Calculations on gaseous ZnMe(dmae) (name: (2-dimethylaminoethoxo)(methyl)zinc) with G0W0@ωB97X-D3(BJ)//ωB97X-D3(BJ) (remark: not checked against measurements) yield an ionization energy of occupied level 2, counted from the highest, degenerate levels grouped of 9.3 eV, an ionization energy of occupied level 3, counted from the highest, degenerate levels grouped of 9.4 eV, an ionization energy of occupied level 4, counted from the highest, degenerate levels grouped of 10.8 eV, an ionization energy of occupied level 5, counted from the highest, degenerate levels grouped of 13.0 eV, an ionization energy of occupied level 6, counted from the highest, degenerate levels grouped of 13.1 eV and an ionization energy of occupied level 7, counted from the highest, degenerate levels grouped of 13.5 eV.

With r2SCAN, we obtain for ZnTe (F-43m) with Cu on 3.12% of the Zn sites (5.6×10²⁰ cm⁻³) (periodic array of neutral dopants, at the undoped r2SCAN+rVV10 lattice, no spin-orbit coupling) (remark: the same calculation in HSE06 missed its lab check) a theoretical band-gap change ΔEg for jellium hole doping of the pure host to the same carrier concentration of 0.010 eV, an absorption-edge upshift ΔE (undoped host + jellium, same hole concentration p) of 0.300 eV, an optical effective mass m*_opt of the dopant-free host with as many holes and a uniform neutralizing background of 0.525 mₑ and an unscreened plasma energy of the undoped host at the same hole concentration with a jellium background of 1.21 eV.

With rev-vdW-DF2//r²SCAN+rVV10, we obtain for the ligand transfer F* + SiF3Cl → Cl* + SiF4, which hands Cl to a top Zn atom (originally bonded to 4 F and 1 O) on fluorinated wz-ZnO(10-10), 11.9 F nm⁻² (A = 1.34 nm² per surface cell) (remark: r2SCAN+rVV10 missed its lab check on barriers; a higher saddle may lie on the way; other bonds change too; the saddle covers only a later part of the step; the saddle covers only part of the step; the saddle may be that of another motion; the surface is metastable, as it has a lower form) a backward barrier from an intermediate of 0.95 eV.

With HSE06 on r²SCAN geometries, we obtain for an O atom (bonded to 3 Ga; 3.19 Å from the defect) at an O vacancy holding one H (charge -1; as H on metal; the missing O was bonded to 3 Ga; nearest metals Ga at 1.6 Å, Ga at 1.7 Å, Ga at 2.2 Å, Zn at 3.3 Å and Ga at 3.5 Å) in amorphous Ga-Zn-O with Ga:Zn = 2:1 (remark: such values missed their lab check; a learned potential made the glass; metals trap two of the electrons) a ¹⁷O quadrupole coupling constant (C_Q) of 5.69 MHz.